Calculated properties

InGa₂PAs₂ (space group P3m1), Zn substituting for In, 1 in 4 by rSCAN (remark: doubtful: it includes the strain energy of another functional's geometry) → substitution energy 0.19 eV
Na2Zn2S3 (space group P21/c), (010) surface, 10.6 Å film by GGA-PBEsol → mean NN distance 2.401 angstrom, film thickness measured between the outermost atomic centers 9.088 angstrom, closest atom–atom distance 2.207 angstrom
GeSb₂Se₂Te₂ (space group R3m), neutral Ge vacancy defect, 28-atom cell by DFT-LDA (remark: doubtful) → M_tot per cell 0.195 μ_B, largest on-site spin moment 0.033 μ_B
BaFe₂S₄ (space group I4/m), (100) facet, 7.3 Å film by DFT-LDA (remark: doubtful) → mean NN distance 2.223 angstrom, film thickness measured between the outermost atomic centers 6.723 angstrom, closest atom–atom distance 2.068 angstrom